First-principles data

Within DD-PBE0 on HSE06 geometries, B replacing Mg paired with an O-site vacancy in MgO (charge +2, spin 1/2, about Cs symmetry, nucleus: Mg with 5 O at 2.03 to 2.10 Å, with the most spin) is found to have a ²⁵Mg quadrupolar coupling constant C_Q of 4.42 MHz and a net spin within the atom's Voronoi cell of 0.160 electrons.